Task: estimate the RPBE//rev-vdW-DF2 result for the reaction Si2H6* → 2 SiH3* on Rh(211) precovered with 1.7 hfac per nm² (1.78 nm² cell, hfac: hexafluoroacetylacetonate) (remark: an adsorbed state may be short-lived; the layer has a lower arrangement that the search missed; the layer rearranges into a higher form than its reference, and a lower one may exist; the search may have missed a lower arrangement of the layer; the path may rise further; only an estimate, as no saddle converged).
Answer: reverse barrier height, E_b,rev, from products at infinite separation on the surface 4.73 eV

Task: estimate the PBEsol ΔSCF on r2SCAN+rVV10 geometries result for a Cl atom (in Cl4Ta; bonded to Ta; one of 2 alike) of reacted TaCl5 (split into Cl4Ta (on F, O and Zn) and Cl (on Zn)) on fluorinated w-ZnO(10-10), 11.9 F nm⁻² (surface coverage 0.75 nm⁻²) (remark: not checked against measurements; the surface is metastable, as it has a lower form; other products may be lower).
Answer: Cl 2p3/2 core-electron binding-energy shift relative to molecular TaCl5 in the gas phase, Cl bound to Ta, mean over 5 atoms -0.35 eV

Task: estimate the CCSD(T) with measured sublimation enthalpies result for the reaction PtF6(g) + Al(CH3)3(g) → Pt(s) + AlF3(g) + 3 CH3F(g).
Answer: ΔH(298 K) of reaction -13.73 eV

Q: What does HSE06 give for F substituting for O adjacent to an O vacancy in zircon-type hafnium(IV) silicate (charge -2, spin 1/2, about Cs symmetry, nucleus: Si with 2 O at 1.75 Å and 1 Hf at 2.51 Å, 2.51 Å from the atom with the most spin)?
A: The Voronoi atomic spin population ρ is 0.235 electrons, the spin-up minus spin-down s occupation in the atom's PAW sphere is -0.007 electrons, the site-projected net spin of p character (PAW sphere) is 0.044 electrons and the N_d↑ − N_d↓ in the atom's PAW sphere is 0.020 electrons.

Task: estimate the RPBE//rev-vdW-DF2 result for the reaction HCOOH* → HCOO* + H* on Ir(111) precovered with 1.9 (EtCp) per nm² (1.61 nm² cell) (remark: not checked against measurements).
Answer: reaction energy at infinite separation of the adsorbed species -0.59 eV

Task: estimate the LAK on r2SCAN geometries result for a Zn atom (bonded to 3 O; to 4 O without the defect; 1.79 Å from the defect) at an O vacancy (charge +2; the missing O was bonded to 1 Ga and 2 Zn; nearest metals Zn at 1.8 Å, Zn at 1.8 Å, Ga at 2.9 Å, Zn at 3.1 Å and Zn at 3.5 Å) in amorphous Ga-Zn oxide (Ga:Zn = 1:5) (remark: such values missed their lab check; a learned potential made the glass).
Answer: C_Q(⁶⁷Zn) 58.2 MHz

Q: What does LAK ΔSCF on r2SCAN geometries give for an O atom (neighbours Zn at 1.93 Å (which has 4 O), Zn at 1.97 Å (4 O), Zn at 1.97 Å (4 O), In at 2.20 Å (5 O); 2.74 Å from the defect) at an O vacancy (charge 0; the missing O was bonded to 2 In and 2 Zn; nearest metals Zn at 1.7 Å, In at 2.1 Å, In at 2.1 Å, Zn at 2.7 Å and Zn at 3.3 Å) in amorphous InZnO_x (In/Zn = 1/2) (remark: not checked against measurements; a learned potential made the glass; it may ionize in a larger cell)?
A: The O 1s XPS binding energy shift vs. the mean over O atoms in the defect-free film is 0.15 eV.

Task: estimate the r2SCAN+rVV10 on r2SCAN geometries result for an extra Co atom in organosilicate glass (SiCOH), CH2 bridge fraction 25% (charge state +1, E_F at midgap, averaged over the lowest-energy site of each cell) (remark: not checked against measurements; the glass is a bond-switching model).
Answer: heat of solution relative to bulk Co 2.91 eV and solution energy referenced to the isolated Co atom -1.98 eV

Task: estimate the r2SCAN ΔSCF on r2SCAN+rVV10 geometries result for a C atom (in C5H2F6O2; bonded to 3 F and C; one of 2 alike) of reacted hexafluoroacetylacetone (enol) (inserted into a surface Si-Si bond) on Si(100)-2×1 surface saturated with H–Si–Si–NH2 dimers, all oriented the same way within a row (surface coverage 0.85 nm⁻²) (remark: not checked against measurements; other products may be lower; less sure, as electrons probably drifted into a level that the hole pulls down).
Answer: C 1s BE shift relative to the free Hhfac molecule (C bonded to 3 F and C), 2-atom average -2.11 eV and final-state (screening) part of the C 1s shift (relative to C bonded to 3 F and C in gaseous Hhfac, a mean over 2 such atoms) -1.28 eV

Task: estimate the r2SCAN molecular dynamics result for the recoil ejection of SiF from the surface of β-Si3N4(0001) with 6.0 F and 6.0 NH per nm² (kick 50° from the outward normal at a random open azimuth to the group SiF as a whole, which has 3 Si-N bonds to the surface and whose Si lies 1.28 Å below the highest atom, 1.50 nm² cell at 0 K, one trajectory after a recoil of 27.73 eV).
Answer: out-of-plane translational kinetic energy of the SiF group at time 89.52 fs 1.60 eV

Task: estimate the r2SCAN+rVV10 result for an N atom (in C2H6N; bonded to 2 C, and to Hf of the surface; N-C 1.47 Å, N-surface Hf 2.14 Å) of the adsorbed product of the step Hf(NMe2)3* → Hf(NMe2)2* + NMe2* (earlier: Hf(NMe2)4 dissociates at its bond to NMe2) on bare (-111) surface of monoclinic HfO2 (surface coverage 0.76 nm⁻²) (remark: the product may have lower forms).
Answer: height h above the top non-H atom of the adsorbate-free slab 0.5 angstrom

Task: estimate the B3LYP-D4/C-PCM result for the second transition state in the aqueous cleavage of the In-O bond of In(OH)2(H2O)-OIn(OH)2(H2O) (a cluster model of In2O3) by oxalic acid (3 further explicit waters, etchant at 1 mol/L, a path on which the metal first binds the new group; at this point: In-O forms).
Answer: magnitude of the unstable-mode frequency 87 1/cm and In···O distance for the bond being formed 2.840 angstrom

Q: What does harmonic transition-state theory on rev-vdW-DF2 give for the reaction (Cp)* → CHCHCHCHCH* on Si-terminated Mo5Si3(110) (remark: this method missed its lab check on barriers)?
A: The base-10 logarithm of the forward reaction rate constant in s⁻¹ at 200 °C is 6.7, the base-10 logarithm of the forward reaction rate constant in s⁻¹ at 300 °C is 7.8, the base-10 logarithm of the forward reaction rate constant in s⁻¹ at 400 °C is 8.6 and the log10 k_b(300 °C) in s⁻¹, backward reaction is 4.5.

Task: estimate the r²SCAN result for B diffusion along the Σ3 (111)[1-10] symmetric tilt grain boundary in fcc Cu (remark: this method missed its lab check).
Answer: energy of substitutional B relative to the lowest-energy B configuration there 0.10 eV and relative energy of interstitial B, referenced to the most stable B state there 0.00 eV

Q: What does HSE06 give for Mo on Ga's site in beta-Ga2O3 (C2/m) (on the Ga site with 6 O neighbours at a mean 2.00 Å, net spin 2 μB at charge +1 and 3 μB at charge 0) (remark: the host also self-traps holes; from an extrapolated curve; such barriers missed their lab check, and real ones can be far lower)?
A: The classical hole capture barrier at charge 0 from the configuration coordinate diagram is 1.27 eV.

Task: estimate the PBEsol on HSE06 geometries result for interstitial Ni in alpha-aluminum(III) oxide (R-3c) (charge +1, spin 1/2, about Ci symmetry, nucleus: Al with 6 O at 1.84 to 2.01 Å and 1 Ni at 2.18 Å, 2.18 Å from the atom with the most spin, mean of 2 alike).
Answer: ²⁷Al quadrupolar coupling constant -5.30 MHz and Voronoi atomic spin population ρ -0.006 electrons

Q: What does r²SCAN give for Na substituting for Ca adjacent to a F self-interstitial in fluorite calcium difluoride (charge 0, Cs symmetry, local vibrational mode: the highest of 3, an asymmetric F-F-F stretch) (remark: the structure may be metastable in r2SCAN; the structure changed as it relaxed)?
A: The fractional contribution of the defect's fluorine atom to the kinetic energy of the mode is 0.53, the mode kinetic energy fraction on F at 1.69 Å from the defect's F is 0.25, the mode kinetic energy fraction on F at 1.76 Å from the defect's F is 0.14 and the displacement angle θ relative to ⟨100⟩ (defect F) is 2 degrees.

Task: estimate the r²SCAN result for Os diffusion via vacancies in cubic ruthenium monoaluminide (Pm-3m) (substitutional on the Al site, paired with an Al vacancy, chemical potentials limited by the elemental phases or spontaneous vacancy formation, competing compounds neglected) (remark: this method missed its lab check; an upper bound; a lower path may be missing; the vacancy wasn't relaxed in its final electronic state; diffusion in real samples may be far faster).
Answer: Q with thermal equilibrium vacancies (Ru-rich limit) 6.08 eV and Q with thermal equilibrium vacancies (Al-rich limit) 7.51 eV

Task: estimate the GGA-PBEsol result for the band of the C-H stretch of CH bonded to two C and two Ru (one mode per cell) at the reacting site after the step RuCp2 → Ru(C5H5)* + C5H5* on bare (0001)-oriented Ru (A_cell = 1.0 nm²) (remark: such values missed their lab check in r2SCAN+rVV10; the product may have lower forms).
Answer: vibrational frequency in the harmonic approximation 3025 1/cm

Q: What does B3LYP-D4/C-PCM give for the aqueous cleavage of the In-As bond of In(OH)2(H2O)-AsH2 (a cluster model of InAs) by acid hydrolysis with H3O⁺ (no further explicit waters, etchant at 1 mol/L, hydrolysis) (remark: this method missed its lab check; the metal has fewer neighbors than in many solids, so may react far more easily than its film; the metal may hold too few waters; with so few waters the barrier may be far off; ωB97M-V's barriers on metals are below measured ones)?
A: The Gibbs free energy increase at 25 °C between the two points that define the ωB97M-V barrier is 111.5 kJ/mol.

Q: What does r²SCAN give for Zn-site-doped InGaZnO4 (R3m, Ge/(Ge + Zn) = 4 at.%, N_Ge = 4.9×10²⁰ cm⁻³) (gallium and zinc occupying different crystal layers, neutral dopant superlattice, r2SCAN cell parameters of the undoped host, SOC excluded) (remark: not checked against measurements)?
A: The number of conduction electrons per impurity atom is 2.

Task: estimate the GGA-PBEsol result for Mg-doped polar orthorhombic Hf0.5Zr0.5O2 (Pca2₁) with Mg on 6.25% of cation sites and charge-compensating vacancies on 3.12% of O sites ((001) film, ε_xx = ε_yy = -2%, single SQS cell (Hf15Zr15Mg2O62), lowest unconstrained switching pathway found, 32 f.u. switched) (remark: not checked against measurements).
Answer: activation barrier for ferroelectric switching 24.4 meV per formula unit

Q: What does PBE0-D3(BJ)//ωB97X-D3(BJ) give for the gas-phase oxidative addition of PH3 to Rh(CH2CHCH2)(CO)2 to form RhH(CH2CHCH2)(PH2)(CO)2 (remark: the same calculation in ωB97M-V missed its lab check on activation energies; part of the path wasn't followed, so the barrier may be higher)?
A: The ΔH‡(298 K) from separated reactants on the singlet surface is 32.8 kJ/mol.

Task: estimate the BEEF-vdW on rev-vdW-DF2 geometries result for an ordered monolayer of the aminosilane C16H37NSi (O-H* + R-SiMe2(NMe2) → O-SiMe2R* + HNMe2, R = dodecyl) on hydroxylated rutile SnO2(110), with 4.7 terminal OH and 4.7 bridging OH per nm² (remark: this kind of calculation missed its lab check; sensitive to the slab's thickness).
Answer: surface density that minimises the energy per molecule, of the two values 2.33 and 3.11 2.33 molecules/nm²